Computed values

HSE06 run on interstitial F at the Ti3SiC2(0001)/4H-SiC(0001) interface, 3.05×10¹⁴ cm⁻² (remark: a lone dopant may differ; an idealized interface; the same calculation in r2SCAN failed its lab check on Si and Ge) finished: ΔE of the interstitial in bulk 4H-SiC, referenced to the main interface site = 3.98 eV, relative energy of the interface interstitial (main interface site as zero) = 0.00 eV, energy difference, bulk interstitial in Ti3SiC2 minus principal interface site = 0.71 eV
r2SCAN run on C in place of Si at the interface of SiO2 on Si(001), graded model, 1.69×10¹⁴ per cm² (remark: energies inside the oxide are probably several eV too high; an idealized interface; this method failed its lab check) finished: energy difference ΔE for Si-site substitution in bulk-like Si, measured from the main interface site = 0.68 eV, energy change on moving the solute from the main interface site to a substitutional site in the 6th Si atomic layer = 0.69 eV, energy for Si-site substitution in the third atomic layer of Si with respect to the main interfacial site = 0.38 eV, energy at the substitutional site in the second Si atomic layer relative to the main interface site = 0.00 eV, relative energy when substituting for Si in the first Si atomic layer (main interface site = 0) = 2.48 eV, energy at the Si site in bulk SiO2 relative to the main interface site = 5.96 eV
r2SCAN run on Cd-on-Al or Cd-on-Ga substitutional defect at the interface of Al0.5Ga0.5As on (001) GaAs, 1.56×10¹⁴ cm⁻² finished: energy at the Al site in bulk Al0.5Ga0.5As relative to the main interface site = 0.06 eV, energy at the Ga site in bulk Al0.5Ga0.5As relative to the main interface site = 0.03 eV
HSE06 run on F in an interstitial site at the interface between Er3Si5(11-21) and the Si(001) substrate, 1.69×10¹⁴ cm⁻² (remark: a lone dopant may differ; an idealized interface; the same calculation in r2SCAN failed its lab check) finished: energy of an interstitial in Si away from the interface, relative to the main interface site = 2.68 eV, relative energy of the interface interstitial (main interface site as zero) = 0.00 eV, energy difference, bulk interstitial in Er3Si5 minus principal interface site = 0.71 eV
r2SCAN run on Li as an interstitial at the interface of GaAs on Ge(001), 1.55×10¹⁴ per cm² finished: energy of an interstitial in Ge away from the interface, relative to the main interface site = 0.11 eV, relative energy of the interface interstitial (main interface site as zero) = 0.00 eV, energy difference, bulk interstitial in GaAs minus principal interface site = 0.26 eV
r2SCAN run on C on the shared Ge/Si sublattice at the interface of C49-TiSi2(010) with Si0.5Ge0.5(001), 1.62×10¹⁴ cm⁻² (remark: another sort of site lies lower; a lone dopant may differ; an idealized interface; this method failed its lab check) finished: relative energy of the interface interstitial (main interface site as zero) = -0.65 eV, relative energy of the impurity substituting for Si in the first C49-TiSi2 atomic layer, referenced to the main interface site = 0.00 eV, site energy of the impurity at a bulk Si lattice site in C49-TiSi2 with respect to the main interface site = 0.75 eV, ΔE for the interstitial in bulk C49-TiSi2 vs. the main interface site = 0.95 eV
r2SCAN run on Te incorporated on Ge or Si sites at the boundary between the Si0.5Ge0.5 layer and the underlying Si(111), 1.95×10¹⁴ cm⁻² (remark: the alloy is an ordered stand-in) finished: energy difference ΔE for Si-site substitution in bulk-like Si, measured from the main interface site = 0.04 eV, energy change on moving the solute from the main interface site to a substitutional site in the 6th Si atomic layer = 0.04 eV, energy for Si-site substitution in the third atomic layer of Si with respect to the main interfacial site = 0.04 eV, energy at the substitutional site in the second Si atomic layer relative to the main interface site = 0.00 eV, relative energy when substituting for Si in the first Si atomic layer (main interface site = 0) = 0.05 eV, energy at the Ge site in bulk Si0.5Ge0.5 relative to the main interface site = 0.13 eV
r2SCAN run on oxygen in an interstitial site at the interface of a CoSi2(111) film on Si(111) with type-B orientation, 1.95×10¹⁴ cm⁻² (remark: the contact is strongly strained; an idealized interface; this method failed its lab check) finished: energy of an interstitial in Si away from the interface, relative to the main interface site = -0.04 eV, relative energy of the interface interstitial (main interface site as zero) = 0.00 eV, energy difference, bulk interstitial in CoSi2 minus principal interface site = 1.16 eV
r2SCAN run on Se in place of Ge at the interface of NiGe(010) on Ge(001), 1.55×10¹⁴ per cm² (remark: an idealized interface; this method failed its lab check) finished: dopant energy on the Ge lattice site in the second NiGe atomic layer from the interface, relative to the primary interface site = 0.17 eV, energy at the Ge site in bulk NiGe relative to the main interface site = 0.62 eV
HSE06 run on interfacial Ga on Ge lattice sites at the Al(001)/Ge(001) contact, 1.55×10¹⁴ cm⁻² (remark: an idealized interface; the same calculation in r2SCAN failed its lab check) finished: energy difference ΔE for Ge-site substitution in bulk-like Ge, measured from the main interface site = 0.65 eV, energy for Ge-site substitution in the third atomic layer of Ge with respect to the main interfacial site = 0.26 eV, energy at the substitutional site in the second Ge atomic layer relative to the main interface site = 0.00 eV, relative energy when substituting for Ge in the first Ge atomic layer (main interface site = 0) = 0.06 eV
HSE06 run on Ga_Ge at the TiGe2(010)/Ge(001) interface, 1.24×10¹⁴ cm⁻² (remark: the contact is strongly strained; an idealized interface; the same calculation in r2SCAN failed its lab check) finished: energy difference ΔE for Ge-site substitution in bulk-like Ge, measured from the main interface site = 0.57 eV, energy for Ge-site substitution in the third atomic layer of Ge with respect to the main interfacial site = 0.23 eV, energy at the substitutional site in the second Ge atomic layer relative to the main interface site = 0.00 eV, dopant energy on the Ge lattice site in the second TiGe2 atomic layer from the interface, relative to the primary interface site = 0.01 eV, energy at the Ge site in bulk TiGe2 relative to the main interface site = 0.15 eV
r2SCAN run on Se-on-Sb substitutional defect at the interface of InAs on (001)-oriented GaSb, 1.33×10¹⁴ cm⁻² finished: energy at the Sb site in bulk GaSb relative to the main interface site = 0.26 eV, energy for Sb-site substitution in the seventh GaSb atomic plane with respect to the main interfacial site = 0.26 eV, energy on the Sb site in the third GaSb atomic layer relative to the main interface site = 0.23 eV, relative energy when substituting for Sb in the first GaSb atomic layer (main interface site = 0) = 0.00 eV
r2SCAN run on C_Si at the HfSi2(010)/Si(001) interface, 1.69×10¹⁴ cm⁻² (remark: another sort of site lies lower; the contact is strongly strained; a lone dopant may differ; an idealized interface; this method failed its lab check) finished: energy difference ΔE for Si-site substitution in bulk-like Si, measured from the main interface site = 0.37 eV, E(Si site, 7th Si atomic layer) − E(main interface site) = 0.34 eV, energy for Si-site substitution in the third atomic layer of Si with respect to the main interfacial site = 0.29 eV, energy at the substitutional site in the second Si atomic layer relative to the main interface site = 0.32 eV, relative energy when substituting for Si in the first Si atomic layer (main interface site = 0) = 0.00 eV, relative energy of the interface interstitial (main interface site as zero) = -0.14 eV
r2SCAN run on NiSi2(110)/Si(110) interface with N substituted for Si, 1.59×10¹⁴ cm⁻² (remark: another sort of site lies lower; a lone dopant may differ; an idealized interface; this method failed its lab check) finished: energy difference ΔE for Si-site substitution in bulk-like Si, measured from the main interface site = 1.17 eV, energy of an interstitial in Si away from the interface, relative to the main interface site = 1.27 eV, E(Si site, 5th atomic layer of Si) − E(main interface site) = 1.14 eV, energy for Si-site substitution in the third atomic layer of Si with respect to the main interfacial site = 1.01 eV, energy at the substitutional site in the second Si atomic layer relative to the main interface site = 0.25 eV, relative energy when substituting for Si in the first Si atomic layer (main interface site = 0) = 0.00 eV
r2SCAN run on B_Ge at the NiGe(010)/Ge(001) interface, 1.55×10¹⁴ cm⁻² (remark: an idealized interface; this method failed its lab check) finished: energy difference ΔE for Ge-site substitution in bulk-like Ge, measured from the main interface site = 0.76 eV, E(Ge site, 7th Ge atomic layer) − E(main interface site) = 0.70 eV, energy for Ge-site substitution in the third atomic layer of Ge with respect to the main interfacial site = 0.59 eV, relative energy when substituting for Ge in the first Ge atomic layer (main interface site = 0) = 0.89 eV, relative energy when substituting for Ge in the first NiGe atomic layer (main interface site = 0) = 0.00 eV, dopant energy on the Ge lattice site in the second NiGe atomic layer from the interface, relative to the primary interface site = 0.16 eV
HSE06 run on TiN(111)//GaN(10-10) interface, S on N site, 3.03×10¹⁴ cm⁻² (remark: the contact is strongly strained; a lone dopant may differ; an idealized interface; the same calculation in r2SCAN failed its lab check on Si and Ge) finished: energy at the N site in bulk GaN relative to the main interface site = 2.50 eV, energy on the N site in the third GaN atomic layer relative to the main interface site = 0.87 eV, relative energy when substituting for N in the first GaN atomic layer (main interface site = 0) = 0.00 eV, energy at the N site in bulk TiN relative to the main interface site = 1.75 eV